DFT results

## NbVO4 (No. 22)
DFT-LDA results
density: 4.953 g/cm3
mean NN distance: 1.955 Å
average nearest-neighbor distance around Nb (CN = 6): 1.972 Å
average nearest-neighbor distance around V (CN = 6): 1.963 Å

## HfTaTe4 (No. 164), substitutional Ti impurity at the Hf site (Ti_Hf), 1 in 4
r2SCAN+D3(BJ) results
average DOS within approximately ±0.4 eV of the Fermi level: 0.439 states/eV per atom

## GeSiS4 (I-4), Bi substituting for Si, 1 in 5
DFT (PBE) results
energy of substitution: 2.52 eV

## InCu2Sb (11-20) (No. 187), 6.3 Å film
r2SCAN+rVV10 results
average DOS within approximately ±0.2 eV of the Fermi level: 0.515 states/eV per atom

## Co3Ag3Sb2 (No. 99)
r2SCAN+rVV10 results
average DOS within approximately ±0.4 eV of the Fermi level: 0.525 states/eV per atom
spin polarisation of the electronic states near the Fermi level: -50.80 %
largest local magnetic moment (spin contribution): 2.048 μ_B

## awaruite (Ni3Fe), (111) surface, 8.1 Å film
MACE-MPA-0 (machine-learned potential) results
surface formation energy: 2.30 J m⁻²

## Mg4ZnO5 (100) (No. 12), 17.2 Å film
DFT (r2SCAN) results
ionization energy: 4.44 eV

## In4AlAs5 (11-20) (No. 160), 8.6 Å film
DFT (PBE) results
surface formation energy: 0.44 J m⁻²